DFT (r2SCAN) gives Cd3STe2 in Cm (+2.4% biaxial strain in the (001) plane, other dimensions held) an electron effective mass of 0.09 electron masses.

DFT-PBEsol predicts that TiWAl₆ in C2/m has a volume of 15.1 Å³ per atom.

DFT-PBEsol gives Ga2AlBN4 in P3m1 (at 6 GPa) a change in volume of -2.616 %.

rev-vdW-DF2 predicts that AgAu₃S₈ in Amm2 has a density of states within about 0.4 eV of the Fermi level of 0.321 states/eV per atom.